C-type Y₂O₃, C_O by DFT (r2SCAN) (remark: the spin is unsure) → local magnetic moment on the C atom in charge state +3, within its PAW sphere 0.36 μB, local magnetic moment on the C atom in charge state +2, within its PAW sphere 0.68 μB, local magnetic moment on the C atom in charge state 0, within its PAW sphere 0.78 μB, local magnetic moment on the C atom in charge state -1, within its PAW sphere 0.37 μB